Crystal & Case & Functional & Remark & Core-level C 1s binding-energy shift (relative to C bonded to H, O and C in gaseous benzaldehyde) [eV] \\
\hline
α-cristobalite SiO2(101) with 2.4 OSiMe3 and 2.4 OH per nm² & C atom (in C7H6O; bonded to H, O and C, and to C of the surface) of reacted benzaldehyde (turned into C8H9O (with CH3 from the slab, on Si)), coverage 0.61 per nm² & HSE06 ΔSCF on r2SCAN+rVV10 geometries & not checked against measurements; one of several forms of this termination; other products may be lower & -1.84 \\